Simulation summary

Crystal & System & Theory & Bader partial charge of the reacting gallium atom at the transition state [e] & Bader partial charge of the reacting nitrogen atom at the transition state [e] \\
\hline
otherwise uncovered (10-10) GaN at a lateral lattice strain of +1.5% & reaction H* + H* → H2(g) (recombinative desorption) at two bonded surface atoms (Ga-H and N-H), surface cell area 1.35 nm² & r2SCAN+rVV10 & 1.63 & -1.60 \\